Computed values

Task: estimate the PBEsol result for ordered Cd0.25Hg0.25Zn0.5S (R3m).
Answer: bulk modulus 67 GPa